Simulation summary

Calculations on Ca2HfBiO6 (P21/c) with DFT (PBEsol) yield a ⟨d⟩ from the Ca site to its 8 NNs of 2.573 Å.

With DFT (PBEsol), we obtain for Ca2ZrBiO6 (P21/c) a ⟨d⟩ from the Ca site to its 8 NNs of 2.577 Å.

Calculations on CaCr2O5 (P21/m) with DFT (PBEsol) (remark: not the ground state) yield a ⟨d⟩ from the Ca site to its 8 NNs of 2.454 Å.